Computed values

monoclinic Rb₂SiS₃ (space group C2/m), P_S by r2SCAN+rVV10, against HSE06's band edges -> defect's donor level, below the conduction-band bottom 2.84 eV, dopant's acceptor level above the valence-band top 1.82 eV, defect's deepest level, from the nearer band edge 1.82 eV
1200 °C-grown Si with 10^19/cm³ B doping by VASP (PBEsol) -> log10 of the holes per cm³ 19.00, acceptor level 0.0263 eV, log10 of the solubility per cm³ 20.22, supersaturation -0.405 eV
tetragonal thallium copper beryllium selenide TlCuBeSe₂ (space group I4̄m2) by r2SCAN+rVV10 -> formation energy -0.46 eV/atom
trigonal magnesium zinc fluoride MgZn₂F₆ (space group P3̄1m) by r2SCAN+rVV10 -> volume 10.9 Å³/atom
equimolar mixed monolayer of CN, F and P chemisorbed on C-terminated 3C-SiC(111) strained by −1% by HSE06 hybrid DFT -> ionisation potential 9.92 eV, electron affinity 7.76 eV
rhombohedral zirconium aluminum carbide Zr₄Al₃C₆ (space group R3m), Heᵢ by r2SCAN meta-GGA -> binding energy of one added He atom -2.25 eV, volume that one added He atom takes up 3.5 Å³, change of the cell's net moment with one He atom added 0.00 μB
cubic intermetallic SrRh₂ (space group Fd3̄m) by r2SCAN meta-GGA -> formation energy -0.28 eV/atom
tetragonal zirconium mercury hydride Zr₃Hg₂H₄ (space group I4/mmm) by r2SCAN+rVV10 -> density 9.57 g/cm³, energy above competing phases 30 meV/atom, cohesive energy 3.67 eV/atom, states at Fermi level 0.37 per eV per atom
(111) silicon face of cubic SiC functionalized with one-third of a monolayer each of bromine, iodine and NC groups by VASP (PBE) -> grafting energy 0.409 eV per site
MgZn2-type EuMg₂ by r2SCAN meta-GGA (remark: the magnetic order is undecided) -> largest atomic moment 7.05 μB, magnetisation 0.00 T, size of the spin polarisation at Fermi level 0.0 %, lead of parallel spins over the best other order -2 meV per magnetic atom
CsBa4Au5 (space group Cmcm) by DFT (PBE) -> volume 35.7 Å³/atom
ZrN/HfO₂ (2.3 nm)/SiO₂ (0.7 nm) gate stack with 2 Al in the cap plane, 3 vacancies in the oxygen plane, 4 vacancies in the contact plane and 2 O in the second plane by our DFT code (LDA) -> threshold voltage 0.315 V, channel charge 5.25 10¹²/cm², effective work function 4.53 eV, work of separation 6.89 J/m²